First-principles data

Calculations on Au2PdSe (Cmcm) with PET-OMAD-S (machine-learned potential) yield a ΔHf of 0.0 eV per atom. Calculations on Zr2Mn2Zn6CuHg (R3m) (1 + 1 superlattice) with DFT (r2SCAN) yield a ΔHf of -0.1 eV per atom. Calculations on AgInSTe (R3m) with MS-PBEl (remark: doubtful: it includes the strain energy of another functional's geometry) yield a ΔHf of -0.2 eV per atom. Calculations on CuIrTi2Zr2 (Pmm2) (2 + 2 superlattice) with MACE-MPA-0 (machine-learned potential) yield a ΔHf of -0.3 eV per atom.